- TiHf₂N₂O₃ (Amm2, #38), neutral vacant O site (Va_O) (site 1 of 4), 48-site supercell, all Δμ = 0 relative to the elemental phases: vdW-DF (remark: doubtful: it includes the strain energy of another functional's geometry) ΔE_f 6.42 eV
- AuPt₉Nb₂ (P4/mmm, #123), neutral Pt on the Nb site (Pt_Nb), 24-site supercell, all Δμ = 0 relative to the elemental phases: TM (remark: doubtful: it includes the strain energy of another functional's geometry) ΔE_f 3.15 eV
- Cs₂TeCl₄Br₂ (I4/mmm, #139), neutral vacant Cl site (Va_Cl), 36-site supercell, all Δμ = 0 relative to the elemental phases: DFT-HSE06 (remark: doubtful: it includes the strain energy of another functional's geometry) ΔE_f 1.74 eV
- Sn₄Ru₄Sr₃ (I-42m, #121), neutral Sr interstitial (Srᵢ), 33-site supercell, all Δμ = 0 relative to the elemental phases: DFT-r2SCAN ΔE_f 2.53 eV
- Sc₆O₅ (C2/m, #12), neutral vacant Sc site (Va_Sc) (site 1 of 2), in the oxygen-rich limit, using a cell of 33 atoms: DFT-PBEsol ΔE_f -4.05 eV
- Sr2CaIn2As4 (P-1), neutral O interstitial, 36-atom cell, from the pure elements: MACE-MPA-0+D3(BJ) (machine-learned potential) ΔE_f -2.51 eV
- HgCd₅SSe₅ (R3, #146), neutral Cd interstitial (Cdᵢ), 24-site supercell, all Δμ = 0 relative to the elemental phases: DFT (LDA) (remark: doubtful: it includes the strain energy of another functional's geometry) ΔE_f 0.44 eV
- Mg3ScPt12 (P4/mmm), neutral Sc-on-Mg antisite (site 2 of 2), 32-atom cell, from the pure elements: DFT-r2SCAN ΔE_f -1.99 eV
- KCdN3O6 (R3), neutral O interstitial, 33-atom cell, from the pure elements: optB88-vdW (remark: doubtful: it includes the strain energy of another functional's geometry) ΔE_f -0.29 eV
- VAu (P4/nmm), neutral Au-on-V antisite, 32-atom cell, V-rich: DFT-PBEsol ΔE_f 0.28 eV
- YZrSe3 (P-1), neutral Zr vacancy, 30-atom cell, from the pure elements: PET-MAD-S 1.6 (machine-learned potential) ΔE_f 1.93 eV
- AlCu₂Pt (C2/m, #12), neutral Cu on the Al site (Cu_Al), 36-site supercell, all Δμ = 0 relative to the elemental phases: PET-MAD-S 1.6 (machine-learned potential) ΔE_f 1.19 eV
- CoRu₃NbTi₃ (Amm2, #38), neutral vacant Co site (Va_Co), 32-site supercell, all Δμ = 0 relative to the elemental phases: DFT-PBEsol ΔE_f 1.44 eV
- Al₄TaSc (F-43m, #216), neutral Sc on the Al site (Sc_Al), 24-site supercell, all Δμ = 0 relative to the elemental phases: DFT-HSE06 (remark: doubtful: it includes the strain energy of another functional's geometry) ΔE_f 1.45 eV
- YPdAuIn (F-43m), neutral Y-on-In antisite, 32-atom cell, from the pure elements: DFT-HSE06 (remark: doubtful: it includes the strain energy of another functional's geometry) ΔE_f -0.15 eV
- GaRh₅Y₆ (C2/m, #12), neutral C interstitial (Cᵢ), 24-site supercell, all Δμ = 0 relative to the elemental phases: vdW-DF (remark: doubtful: it includes the strain energy of another functional's geometry) ΔE_f 0.90 eV